## a shorted capacitor of tetragonal (P4mm) BaTiO3 (001) between NiO2-ended LaNiO3(001) electrodes, 17 cation planes thick, ending in BaO, cubic perovskite LaNiO3 strained to fit the film, abrupt single-domain model
RPBE on r²SCAN+rVV10 geometries results
remark: the same calculation in r2SCAN+rVV10 missed its lab check; sensitive to spin; a band edge is near the Fermi level in r2SCAN+rVV10, so carriers may spill into the film; includes any change in the interface's bonding
change in the electron barrier on polarization switching (pointing away from the electrode minus toward it): 0.57 eV

## wurtzite-type AlN(0001) capacitor with Co-terminated CoAl(001) electrodes at zero bias, 8 cation planes thick, CsCl-type CoAl strained to fit the film, abrupt single-domain model
PBEsol with a finer k-mesh on r²SCAN+rVV10 geometries results
remark: the same calculation in r2SCAN+rVV10 missed its lab check; includes any change in the interface's bonding
change in the electron barrier on polarization switching (pointing away from the electrode minus toward it): 0.55 eV